Within SevenNet-0 (machine-learned potential), KLi$_2$AcBi$_2$ (space group #164) is found to have a shear modulus (VRH average) of 11.49 GPa, an aggregate Young's modulus Y (VRH) of 29.52 GPa, an elastic modulus C$_{11}$ of 46.55 GPa, an elastic modulus C$_{12}$ of 18.69 GPa, an elastic modulus C$_{13}$ of 13.90 GPa and an elastic modulus C$_{33}$ of 27.97 GPa.